According to LC-ωPBE-D3(BJ)/SMD//B3LYP-D4 with no outer waters, the aqueous conversion of [Bi(C2H3N3)(H2O)7]³⁺ (square antiprismatic, singlet, ligand bound by 1 ring N, protonated at ring N) to [Bi(C2H3N3)(H2O)6]³⁺ (pentagonal bipyramidal, singlet, ligand bound by 1 ring N, protonated at ring N) (balanced by liquid water; ligand, in any protonation state: 1,2,4-triazole) (remark: not checked against measurements) has a ΔG° at 25 °C of 8.6 kJ mol⁻¹.
According to ωB97M-V/SMD//B3LYP-D4 with no outer waters, the aqueous conversion of [Fe(C7H3NO4)(H2O)3]⁺ (distorted octahedral, sextet, ligand bound by 2 carboxyl O and 1 ring N) to [Fe(C7H3NO4)(H2O)4]⁺ (pentagonal bipyramidal, sextet, ligand bound by 2 carboxyl O and 1 ring N) (balanced by liquid water; ligand, in any protonation state: dipicolinate) (remark: not checked against measurements) has a ΔG° at 25 °C of 9.9 kJ mol⁻¹.
At the ωB97M-V/SMD//B3LYP-D4 with no outer waters level, the aqueous conversion of [Ta(C4H5NO4)(OH)3] (distorted octahedral, singlet, ligand bound by 1 amine N and 2 carboxyl O) to [Ta(C4H6NO4)(OH)4(H2O)] (octahedral, singlet, ligand bound by 1 carboxyl O, protonated at amine N) (balanced by liquid water; ligand, in any protonation state: L-aspartate) (remark: not checked against measurements) shows a ΔG° at 25 °C of 22.6 kJ mol⁻¹.
At the PBE0-D3(BJ)/SMD//B3LYP-D4 with no outer waters level, the aqueous conversion of [Ge(C6H6O7)(OH)2(H2O)] (trigonal bipyramidal, singlet, ligand bound by 1 alcohol O and 1 carboxyl O, protonated at carboxyl O ×2) to [Ge(C6H6O7)(OH)2] (tetrahedral, singlet, ligand bound by 1 alcohol O and 1 carboxyl O, protonated at carboxyl O ×2) (balanced by liquid water; ligand, in any protonation state: citrate) (remark: not checked against measurements) shows a ΔG° at 25 °C of 1.9 kJ mol⁻¹.
According to PBE0-D3(BJ)/SMD//B3LYP-D4 with no outer waters, the aqueous conversion of [In(C2H3O2)(H2O)5]²⁺ (octahedral, singlet, ligand bound by 1 carboxyl O) to [In(C2H3O2)(H2O)5]²⁺ (pentagonal bipyramidal, singlet, ligand bound by 2 carboxyl O) (ligand, in any protonation state: acetate) (remark: not checked against measurements) has a ΔG° at 25 °C of 7.6 kJ mol⁻¹.
At the r2SCAN-D4/SMD//B3LYP-D4 with no outer waters level, the aqueous conversion of [Ga(C2H8N2)2(H2O)2]³⁺ (octahedral, singlet, ligand bound by 4 amine N) to [Ga(C2H8N2)(C2H9N2)(OH)(H2O)]³⁺ (trigonal bipyramidal, singlet, ligand bound by 3 amine N, protonated at amine N) (balanced by liquid water; ligand, in any protonation state: ethylenediamine) (remark: not checked against measurements) shows a ΔG° at 25 °C of 18.3 kJ mol⁻¹.
At the PBE0-D3(BJ)/SMD//B3LYP-D4 with no outer waters level, the aqueous conversion of [SiO(C2H3NO2)(OH)2]²⁻ (tetrahedral, singlet, ligand bound by 1 O on N) to [Si(C2H3NO2)(OH)4]²⁻ (trigonal bipyramidal, singlet, ligand bound by 1 O on N) (balanced by liquid water; ligand, in any protonation state: acetohydroxamate) (remark: not checked against measurements) shows a ΔG° at 25 °C of 9.5 kJ mol⁻¹.
At the ωB97M-V/SMD//B3LYP-D4 with no outer waters level, the aqueous conversion of [MoO2(C2H4NO2)(OH)(H2O)] (distorted octahedral, singlet, ligand bound by 1 amine N and 1 carboxyl O) to [MoO2(C2H4NO2)(OH)] (trigonal bipyramidal, singlet, ligand bound by 1 amine N and 1 carboxyl O) (balanced by liquid water; ligand, in any protonation state: glycinate) (remark: not checked against measurements) shows a ΔG° at 25 °C of 4.9 kJ mol⁻¹.
At the r2SCAN-D4/SMD//B3LYP-D4 with no outer waters level, the aqueous conversion of [Sc(NH3)(H2O)7]³⁺ (square antiprismatic, singlet) to [Sc(NH3)(H2O)6]³⁺ (capped trigonal prismatic, singlet) (balanced by liquid water) (remark: not checked against measurements) shows a ΔG° at 25 °C of -5.8 kJ mol⁻¹.
According to r2SCAN-D4/SMD//B3LYP-D4 with no outer waters, the aqueous conversion of [CrF(H2O)5]⁺ (octahedral, quintet) to [CrF(H2O)4]⁺ (square pyramidal, quintet) (balanced with H2O(l)) (remark: not checked against measurements) has a ΔG° at 25 °C of -7.5 kJ mol⁻¹.
According to PBE0-D3(BJ)/SMD//B3LYP-D4 with no outer waters, the aqueous conversion of [Cu(CN)2(H2O)2]⁻ (roughly seesaw, singlet, ligand bound by 2 C) to [Cu(CN)2]⁻ (linear, singlet, ligand bound by 2 C) (balanced by liquid water; ligand, in any protonation state: cyanide) (remark: not checked against measurements) has a ΔG° at 25 °C of -20.5 kJ mol⁻¹.
At the ωB97M-V/SMD//B3LYP-D4 with 12 explicit outer waters and a learned potential's vibrations level, the aqueous conversion of [Co(SO3)(H2O)5] (octahedral, quartet, ligand bound by 1 O) to [Co(SO3)(H2O)4] (octahedral, quartet, ligand bound by 2 O) (balanced by liquid water; ligand, in any protonation state: sulfite) (remark: not checked against measurements; unsure by about 10 kJ/mol) shows a ΔG° at 25 °C of 3.0 kJ mol⁻¹.
According to ωB97M-V/SMD//B3LYP-D4 with 12 explicit outer waters and a learned potential's vibrations, the aqueous conversion of [Zr(HPO4)(H2PO4)(OH)(H2O)5] (dodecahedral, singlet, ligand bound by 2 phosphoryl O, protonated at phosphoryl O ×3) to [Zr(HPO4)(H2PO4)(OH)(H2O)3] (pentagonal bipyramidal, singlet, ligand bound by 3 phosphoryl O, protonated at phosphoryl O ×3) (balanced by liquid water; ligand, in any protonation state: phosphate) (remark: not checked against measurements; unsure by about 10 kJ/mol) has a ΔG° at 25 °C of 6.0 kJ mol⁻¹.
According to ωB97M-V/SMD//B3LYP-D4 with no outer waters, the aqueous conversion of [In(C2H6O7P2)(OH)(H2O)3] (octahedral, singlet, ligand bound by 2 phosphoryl O, protonated at alcohol O and phosphoryl O ×2) to [In(C2H6O7P2)(OH)(H2O)4] (octahedral, singlet, ligand bound by 1 phosphoryl O, protonated at alcohol O and phosphoryl O ×2) (balanced by liquid water; ligand, in any protonation state: 1-hydroxyethane-1,1-diphosphonate) (remark: not checked against measurements) has a ΔG° at 25 °C of 21.4 kJ mol⁻¹.
At the ωB97M-V/SMD//B3LYP-D4 with no outer waters level, the aqueous conversion of [Ru(C6H4O2)(H2O)4]⁺ (octahedral, doublet, ligand bound by 2 phenolic O) to [Ru(C6H5O2)(OH)(H2O)4]⁺ (octahedral, doublet, ligand bound by 1 phenolic O, protonated at phenolic O) (balanced by liquid water; ligand, in any protonation state: catecholate) (remark: not checked against measurements) shows a ΔG° at 25 °C of 25.9 kJ mol⁻¹.
According to r2SCAN-D4/SMD//B3LYP-D4 with no outer waters, the aqueous conversion of [Mg(C2H6O7P2)(H2O)4] (octahedral, singlet, ligand bound by 2 phosphoryl O, protonated at alcohol O and phosphoryl O ×2) to [Mg(C2H6O7P2)(H2O)3] (octahedral, singlet, ligand bound by 1 alcohol OH and 2 phosphoryl O, protonated at coordinated alcohol O and phosphoryl O ×2) (balanced by liquid water; ligand, in any protonation state: 1-hydroxyethane-1,1-diphosphonate) (remark: not checked against measurements) has a ΔG° at 25 °C of 8.3 kJ mol⁻¹.
At the r2SCAN-D4/SMD//B3LYP-D4 with no outer waters level, the aqueous conversion of [Al(C6H6O7)(H2O)3]⁺ (octahedral, singlet, ligand bound by 1 alcohol OH and 2 carboxyl O, protonated at carboxyl O and coordinated alcohol O) to [Al(C6H6O7)(H2O)4]⁺ (octahedral, singlet, ligand bound by 1 alcohol O and 1 carboxyl O, protonated at carboxyl O ×2) (balanced by liquid water; ligand, in any protonation state: citrate) (remark: not checked against measurements) shows a ΔG° at 25 °C of 15.4 kJ mol⁻¹.
At the r2SCAN-D4/SMD//B3LYP-D4 with no outer waters level, the aqueous conversion of [NbO2(OH)3]²⁻ (distorted trigonal bipyramidal, singlet) to [NbO3(OH)]²⁻ (tetrahedral, singlet) (balanced by liquid water) (remark: not checked against measurements) shows a ΔG° at 25 °C of 15.2 kJ mol⁻¹.
According to ωB97M-V/SMD//B3LYP-D4 with no outer waters, the aqueous conversion of [Cu(C3H2O4)(H2O)2]⁻ (T-shaped, singlet, ligand bound by 1 carboxyl O) to [Cu(C3H3O4)(OH)]⁻ (linear, singlet, ligand bound by 1 carboxyl O, protonated at carboxyl O) (balanced by liquid water; ligand, in any protonation state: malonate) (remark: not checked against measurements) has a ΔG° at 25 °C of 0.4 kJ mol⁻¹.
At the PBE0-D3(BJ)/SMD//B3LYP-D4 with no outer waters level, the aqueous conversion of [Sr(C2H6O7P2)(H2O)5] (square antiprismatic, singlet, ligand bound by 1 alcohol OH and 2 phosphoryl O, protonated at coordinated alcohol O and phosphoryl O ×2) to [Sr(C2H6O7P2)(H2O)6] (dodecahedral, singlet, ligand bound by 1 alcohol OH and 1 phosphoryl O, protonated at coordinated alcohol O and phosphoryl O ×2) (balanced by liquid water; ligand, in any protonation state: 1-hydroxyethane-1,1-diphosphonate) (remark: not checked against measurements) shows a ΔG° at 25 °C of 12.7 kJ mol⁻¹.
At the PBE0-D3(BJ)/SMD//B3LYP-D4 with no outer waters level, the aqueous conversion of [Ce(NH3)(OH)(H2O)7]³⁺ (capped square antiprismatic, singlet) to [Ce(NH3)(OH)(H2O)5]³⁺ (capped trigonal prismatic, singlet) (balanced by liquid water) (remark: not checked against measurements) shows a ΔG° at 25 °C of -11.2 kJ mol⁻¹.
At the PBE0-D3(BJ)/SMD//B3LYP-D4 with no outer waters level, the aqueous conversion of [HfCl4(H2O)2] (octahedral, singlet) to [HfCl4(H2O)4] (dodecahedral, singlet) (balanced with H2O(l)) (remark: not checked against measurements) shows a ΔG° at 25 °C of 44.5 kJ mol⁻¹.
According to PBE0-D3(BJ)/SMD//B3LYP-D4 with no outer waters, the aqueous conversion of [Co(C3H2O4)2(H2O)2]²⁻ (octahedral, quartet, ligand bound by 4 carboxyl O) to [Co(C3H2O4)2]²⁻ (tetrahedral, quartet, ligand bound by 4 carboxyl O) (balanced by liquid water; ligand, in any protonation state: malonate) (remark: not checked against measurements) has a ΔG° at 25 °C of -3.5 kJ mol⁻¹.
At the PBE0-D3(BJ)/SMD//B3LYP-D4 with no outer waters level, the aqueous conversion of [Cu(C2H4NO2)(H2O)4]⁺ (octahedral, doublet, ligand bound by 1 amine N and 1 carboxyl O) to [Cu(C2H4NO2)(H2O)2]⁺ (square planar, doublet, ligand bound by 1 amine N and 1 carboxyl O) (balanced by liquid water; ligand, in any protonation state: glycinate) (remark: not checked against measurements) shows a ΔG° at 25 °C of 0.1 kJ mol⁻¹.
At the ωB97M-V/SMD//B3LYP-D4 with no outer waters level, the aqueous conversion of C4H5O4⁻ (singlet, protonated at carboxyl O) to C4H5O4⁻ (singlet, closed by a hydrogen bond from an acidic OH to another of its oxygens, protonated at carboxyl O) (ligand, in any protonation state: succinate) (remark: not checked against measurements) shows a ΔG° at 25 °C of -16.4 kJ mol⁻¹.
According to LC-ωPBE-D3(BJ)/SMD//B3LYP-D4 with no outer waters, the aqueous conversion of [ScCl(OH)(H2O)4]⁺ (octahedral, singlet) to [ScCl(OH)(H2O)5]⁺ (pentagonal bipyramidal, singlet) (balanced with H2O(l)) (remark: not checked against measurements) has a ΔG° at 25 °C of 23.5 kJ mol⁻¹.
According to r2SCAN-D4/SMD//B3LYP-D4 with no outer waters, the aqueous conversion of [Bi(C4H4O6)(H2O)5]⁺ (distorted pentagonal bipyramidal, singlet, ligand bound by 1 alcohol O and 1 carboxyl O, protonated at alcohol O and carboxyl O) to [Bi(C4H4O6)(H2O)2]⁺ (square pyramidal, singlet, ligand bound by 1 alcohol O, 1 alcohol OH and 1 carboxyl O, protonated at carboxyl O and coordinated alcohol O) (balanced by liquid water; ligand, in any protonation state: L-tartrate) (remark: not checked against measurements) has a ΔG° at 25 °C of 11.1 kJ mol⁻¹.
At the r2SCAN-D4/SMD//B3LYP-D4 with no outer waters level, the aqueous conversion of [Zr(OH)(H2O)6]³⁺ (pentagonal bipyramidal, singlet) to [Zr(OH)(H2O)7]³⁺ (dodecahedral, singlet) (balanced with H2O(l)) (remark: not checked against measurements) shows a ΔG° at 25 °C of -8.6 kJ mol⁻¹.
At the PBE0-D3(BJ)/SMD//B3LYP-D4 with no outer waters level, the aqueous conversion of [Ni(C6H5O3)(H2O)4]⁺ (octahedral, triplet, ligand bound by 1 carbonyl O and 1 phenolic O) to [Ni(C6H5O3)(H2O)5]⁺ (octahedral, triplet, ligand bound by 1 carbonyl O) (balanced by liquid water; ligand, in any protonation state: maltolate) (remark: not checked against measurements) shows a ΔG° at 25 °C of 31.0 kJ mol⁻¹.
According to LC-ωPBE-D3(BJ)/SMD//B3LYP-D4 with no outer waters, the aqueous conversion of [Hf(C2H2O3)(OH)2(H2O)3] (pentagonal bipyramidal, singlet, ligand bound by 1 alcohol O and 1 carboxyl O) to [Hf(C2H3O3)(OH)3(H2O)] (octahedral, singlet, ligand bound by 1 alcohol OH and 1 carboxyl O, protonated at coordinated alcohol O) (balanced by liquid water; ligand, in any protonation state: glycolate) (remark: not checked against measurements) has a ΔG° at 25 °C of -19.0 kJ mol⁻¹.
According to ωB97M-V/SMD//B3LYP-D4 with 12 explicit outer waters and a learned potential's vibrations, the aqueous conversion of [In(CH3N5)(OH)2(H2O)3]⁺ (octahedral, singlet, ligand bound by 1 ring N, protonated at ring N) to [In(CH2N5)(OH)(H2O)5]⁺ (pentagonal bipyramidal, singlet, ligand bound by 1 ring N) (balanced by liquid water; ligand, in any protonation state: 5-aminotetrazolate) (remark: not checked against measurements; unsure by about 10 kJ/mol) has a ΔG° at 25 °C of 17.0 kJ mol⁻¹.
According to ωB97M-V/SMD//B3LYP-D4 with no outer waters, the aqueous conversion of [Fe(OH)3(H2O)3] (distorted octahedral, sextet) to [Fe(OH)3(H2O)] (tetrahedral, sextet) (balanced with H2O(l)) (remark: not checked against measurements) has a ΔG° at 25 °C of -15.1 kJ mol⁻¹.